crystal; case; functional; remark; result
amorphous InGaZnO4; reaction Ga-O + NH3 → Ga-NH2 + H-O of one molecule with one Ga-O bond, at one 1.85 Å bond picked for a low product, with the attacked Ga bonded to 5 O, and the leaving O to 1 Ga and 2 In at angles of 97° and 150° to the bond, with the molecule beside it, before it reacts; r²SCAN+rVV10; "a learned potential made the glass; other bonds change too"; "QTAIM charge of the attacked Ga center 1.92 e; Bader charge of the leaving oxygen -1.31 e; QTAIM charge of the molecule's N atom -1.32 e; net atomic charge of the transferred H from Bader analysis 0.42 e"
amorphous Ga₂O₃ network; reaction Ga-O + H2S → Ga-SH + H-O of one molecule with one Ga-O bond, state: product, site: one 1.91 Å bond selected for low TS energy, attacked Ga neighbours: 5 O, leaving O neighbours: 3 Ga, angles to the bond at O: 120°, 121°; r²SCAN+rVV10; "a learned potential made the glass; other bonds change too; the attacked bond doesn't fully break"; "QTAIM charge of the attacked Ga center 1.86 e; Bader charge of the leaving oxygen -1.29 e; QTAIM charge of the molecule's S atom -0.45 e; net atomic charge of the transferred H from Bader analysis 0.62 e"